The initial uptake of HfCl4 after the inhibitor butanoic acid (100 Pa; a layer with a one-molecule gap in each cell wherever it stays) on W(110) (bare) against a-Si$_3$N$_4$ terminated by NH$_2$ at 4.3 per nm² and NH at 4.3 per nm² (precursor at 10 Pa) was studied in transition-state theory on optB88-vdW//r²SCAN+rVV10 (no better than guessing on published processes) (remark: r2SCAN+rVV10 missed its lab check on sticking probabilities; first steps on ideal surfaces, not a film's selectivity; one patch of a glass that a learned potential made; the limits are for a further step that takes 1 s or no time; the slab has a lower form; this approach missed its lab check on selectivity; uptake on W(110) is rough), where its lower bound on the uptake rate on W(110) relative to that on Si$_3$N$_4$ at 150 °C, as log10 equals 0.0, its lower bound on the uptake rate on W(110) relative to that on Si$_3$N$_4$ at 250 °C, as log10 equals 0.0, its upper limit of log10 of the uptake rate on W(110) over that on Si$_3$N$_4$ at 150 °C equals 6.5 and its upper limit of log10 of the uptake rate on W(110) over that on Si$_3$N$_4$ at 250 °C equals 6.2.